{"formula": "4H-silicon carbide", "sg": "P63mc", "case": "O–Al defect pair (O(i)–Al(Si)), 4H polytype, charge 0, spin 1/2, on the quasi-cubic site of Si, about Cs symmetry, nucleus: C with 1 O at 1.37 Å, 2 Si at 1.82 Å and 1 Al at 2.36 Å, with the most spin", "xc": "DFT-HSE06", "isotropic HFCC for ¹³C [MHz]": 78.3, "dipolar ¹³C hyperfine coupling constant T (A∥ = a_iso + 2T) [MHz]": 66.6, "atomic spin population (Voronoi partitioning) [electrons]": 0.661, "s-orbital spin population in the atom's PAW sphere [electrons]": 0.023, "spin-up minus spin-down p occupation in the atom's PAW sphere [electrons]": 0.356}